{"compound": "RbLi2F3", "space_group": "I4/mmm", "system": "(100) surface, 9.6 Å film", "method": "PET-MAD-S 1.6 (machine-learned potential)", "specific surface energy [J/m²]": 0.51}
{"compound": "tetragonal PtPd3", "space_group": "I4/mmm", "method": "r2SCAN+SOC", "N(E) within ~0.4 eV of EF [states/eV per atom]": 1.527}